Simulation summary

According to ωB97X-D3(BJ), the gas-phase TS for protolytic formation of Ti(CH3O)4 from Ti(CH3O)3Cl and CH3OH with release of HCl (singlet path) has a breaking Ti–Cl bond length of 3.28 Å, a Mayer bond order for the Ti-Cl bond being cleaved of 0.20, a breaking H–O bond length of 1.23 Å, a Mayer bond order for the H-O bond being cleaved of 0.39, a forming Ti–O bond length of 1.93 Å and a Mayer bond index for the forming Ti-O bond of 0.64.
At the ωB97X-D3(BJ) level, the gas-phase protolysis Ti(N(CH3)2)2Cl2 + HI → Ti(N(CH3)2)2ClI + HCl shows a bond length r(Ti–Cl) (reactant 1, reacting bond) of 2.23 Å, a Ti–Cl Mayer bond order in the first reactant (reacting bond) of 1.03, a net charge on the Ti atom in reactant 1 by Hirshfeld partitioning of 0.45 e, a length of the hydrogen–iodine bond that reacts in the second reactant of 1.61 Å and a Mayer bond order of the reacting H-I bond in the second reactant of 0.99.